Computed values

## C14 zirconium dialuminide (P6$_3$/mmc), slab: large
DFT (r2SCAN) results
remark: −0.68 eV and −0.53 eV on other faces
adsorption energy of H by r2SCAN: -0.81 eV

## Pt$_8$Ge (411) (I4/mmm)
DFT (r2SCAN) results
work function: 5.41 eV

## SnGeF8 (C2/m)
DFT (r2SCAN) results
shear modulus: 17 GPa
Young's modulus: 40 GPa

## LiMnPd$_{14}$S$_{16}$ (Cm)
DFT (r2SCAN) results
volume: 17.5 Å³/atom

## Ac$_3$ThO$_6$ (Ia$\bar{3}$)
DFT (r2SCAN) results
largest atomic moment: 0.02 μB

## Ag$_2$BiO$_4$ (P2/m), neutral O vacancy defect (Vac$_{\mathrm{O}}$), in the oxygen-rich limit
DFT (r2SCAN) results
formation energy: 0.54 eV

## Sc$_{24}$GeTe$_{11}$S$_{24}$ (Pmmm)
r2SCAN with spin-orbit coupling results
share of Rashba's pattern in the conduction edge's spins in r2SCAN: 0.00 %
valley splitting of the valence edge in r2SCAN: 0.000 meV

## SrSiAs$_2$ (I$\bar{4}$2d)
HSE06+D3 results
calculated least direct gap: 1.33 eV
calculated band gap with spin-orbit coupling: 1.26 eV
density: 4.62 g/cm³
energy above competing phases: 19 meV/atom